DFT results

Formula & Symmetry & System & Theory & Theoretical lowest direct bandgap [eV] \\
\hline
SnIn2MgAs4 & #121 & P = 1 GPa & PBE0+SOC & 1.440 \\